r²SCAN+U+rVV10 run on cesium ditungstate (space group Cmce) finished: cell volume per atom = 20.1 Å^3/atom